According to LDA, a (100)-oriented monoclinic AgLaSe3Sr surface [P21/m] (7.6 Å thick film) has a computed band-gap energy of 1.02 eV.
At the PBEsol level, a (010)-oriented monoclinic AsLiSSe surface [Cm] (7.9 Å thick film) shows an average nearest-neighbor distance of 2.338 angstrom, a vertical distance between the film's topmost and bottommost nuclei of 5.289 angstrom and a shortest interatomic distance d_min of 2.178 angstrom.
According to vdW-DF2, S incorporated on the Te sublattice (site 7 of 7) in trigonal Bi3Sb3Se2Te7 [P3m1] (1 of 21 replaced) (remark: doubtful: it includes the strain energy of another functional's geometry) has a substitution energy of -0.42 eV.
At the r²SCAN level, a (0001) surface slab of Au2Mg4Pd (slab thickness of about 15 Å, indexed in the ordered cell, Mg atoms nearest the surface replaced with Al) shows a N(E) within ~0.2 eV of E_F of 0.276 states/eV per atom.